Computed values

Q: What does TM give for tetragonal AlIn<sub>2</sub>Ir<sub>3</sub> (P4/mmm) (under biaxial strain of +3.6% in the (001) plane)?
A: The electronic DOS in a window of about ±0.2 eV centered on the Fermi energy is 0.338 states/eV per atom, the E<sub>strain</sub> is 28.71 meV atom⁻¹ and the mean in-plane stress σ<sub>∥</sub> (positive = tensile) is 6.847 GPa.

Q: What does r²SCAN give for rhombohedral TaNa<sub>7</sub>O<sub>6</sub> (R3)?
A: The heat of formation is -1.95 eV per atom.

Q: What does r²SCAN give for AgSc2AsSe2 (I-4m2) (remark: doubtful)?
A: The lowest zone-center optical phonon frequency (negative if imaginary) is 28.67 cm^-1.

Task: estimate the WC result for trigonal Sc<sub>3</sub>C<sub>2</sub> (P-3m1) (under 15 GPa).
Answer: electronic DOS in a window of about ±0.2 eV centered on the Fermi energy 0.347 states/eV per atom